Calculated properties

Q: What does optB88-vdW give for Sc5InY2N8 [Pm] (remark: doubtful: it includes the strain energy of another functional's geometry)?
A: The mixing enthalpy with respect to P21/m Sc3YN4 and P21/m In3YN4 is 14.34 meV/atom.

Task: estimate the DFT (PBEsol) result for ScIn5Y2N8 [Pm].
Answer: mixing enthalpy with respect to P21/m Sc3YN4 and P21/m In3YN4 17.67 meV/atom